Simulation summary

| Compound | System | Theory | Strain energy [meV per atom] | Mean in-plane stress (σxx + σyy)/2 (negative in compression) [N/m] |
|---|---|---|---|---|
| TaS2 | free-standing 2D crystal, +1.6% biaxial strain in its plane | CHGNet 0.3.0 (machine-learned potential) | 4.326 | 1.292 |